Q: What does PBEsol on HSE06 geometries give for Ga on Si's site next to S on Si's site in diamond cubic Si (Fd-3m) (charge 0, spin 1/2, about C3v symmetry, nucleus: Si with 4 Si at 2.35 to 2.36 Å, 3.86 Å from the atom with the most spin, mean of 3 alike) (remark: probably depends on the cell's size; the isotropic part lacks core polarization)?
A: The ²⁹Si Fermi contact term is -8.40 MHz and the A_dip(²⁹Si) (A∥ = A_iso + 2A_dip) is -0.56 MHz.

Task: estimate the HSE06 result for substitutional Os on the Si site (OsSi) in 4H-SiC (4H polytype, charge -1, spin 1/2, on the hexagonal site of Si, about Cs symmetry, nucleus: Si with 4 C at 1.87 to 1.90 Å, 3.09 Å from the atom with the most spin) (remark: the isotropic part lacks core polarization).
Answer: ²⁹Si Fermi contact term -24.3 MHz and A_dip(²⁹Si) (A∥ = A_iso + 2A_dip) -1.43 MHz